First-principles data

Within r2SCAN+rVV10, against HSE06's band edges, a substitutional P impurity at the S site (P(S)) in As4S29 (P1, no. 1) is found to have a donor transition level below the conduction band minimum of 2.79 eV, an acceptor ionisation energy (EA − EV) of 1.97 eV, a deepest defect energy level (above the VBM or below the CBM, whichever is closer) of 1.16 eV, a defect-related photoluminescence (PL) peak energy of 1.72 eV and a classical capture barrier height in the configuration coordinate diagram of 2.94 eV.
Within r2SCAN+rVV10, against HSE06's band edges, a substitutional Sb impurity at the Te site (Sb(Te)) in AcKTe2 (R-3m, no. 166) is found to have a donor transition level below the conduction band minimum of 2.33 eV, a dopant acceptor level above the VBM of 1.11 eV and a deepest defect energy level (above the VBM or below the CBM, whichever is closer) of 1.11 eV.